Simulation summary

1. amorphous SiO2 with 4.1 OH per nm², reaction OH* + CF3C2H4SH → C3H4F3S* + H2O, 1.45 nm² cell, gas at 10 Pa: transition-state theory on HSE06-D3(BJ)//r2SCAN+rVV10 (remark: r2SCAN+rVV10 missed its lab check on sticking probabilities; an unconfirmed saddle; one patch of a glass that a learned potential made; the slab has a lower form; with estimated vibrations) common logarithm of the net per-site reaction rate in s⁻¹ at 150 °C, competition from other reactions ignored -10.0, common logarithm of the net per-site reaction rate in s⁻¹ at 250 °C, competition from other reactions ignored -8.3, common logarithm of the net per-site reaction rate in s⁻¹ at 350 °C, competition from other reactions ignored -7.2, common logarithm of the net per-site reaction rate in s⁻¹ at 450 °C, competition from other reactions ignored -6.3